Calculated properties

Cs2NaInBi2 (Ibam) | DFT-HSE06 | computed band gap: 0.78 eV
CsGa2H3P2O10 (P21/c) | DFT-r2SCAN | computed band gap: 5.33 eV